Formula, Symmetry, System, Functional, Remark, Substitution energy [eV]
CuInPdRh, F-43m, "point defect Ag_Rh, 1-in-8 replacement", HSE06, doubtful, 0.84